Calculated properties

At the HSE06 level, CaNiN (space group P42/mmc) shows a max abs(m) in Ni atomic spheres of 0.73 Bohr magnetons and a max abs(m) in N atomic spheres of 0.30 Bohr magnetons.
According to HSE06, holmium vanadium oxide (HoVO3) (space group #14) (remark: 4f moments left out) has a max abs(m) in V atomic spheres of 1.49 Bohr magnetons. Experiment gives HoVO3 (distorted perovskite, Pnma) an ordered moment of 1.12 μB (for V, 4.2 K, neutron diffraction).
At the HSE06 level, copper indium sulfide (CuIn2S4) (space group #82) shows a max abs(m) in Cu atomic spheres of 0.55 Bohr magnetons and a max abs(m) in S atomic spheres of 0.11 Bohr magnetons.
At the HSE06 level, platinum gallium oxide (Pt3GaO8) (space group #166) shows a max abs(m) in Pt atomic spheres of 0.20 Bohr magnetons and a max abs(m) in O atomic spheres of 0.14 Bohr magnetons.
At the HSE06 level, strontium cerium protactinium nitride (Sr3Ce2PaN6) (space group #12) shows a max abs(m) in Ce atomic spheres of 0.90 Bohr magnetons.